crystal & space group & system & method & remark & formation energy per atom relative to the parent bulk crystal at 0 K [eV per atom] & excess energy per unit nominal surface area at 0 K [J/m2] \\
\hline
Pd$_{2}$Al$_{3}$ & P$\bar{3}$m1 & free-standing 2.06 nm thick (0001) film, 20 atomic layers, Al termination top and bottom, bulk-truncated d$_{12}$(Al–Pd) = 1.02 Å & DFT-r2SCAN & not checked against measurements & 0.152 & 1.58 \\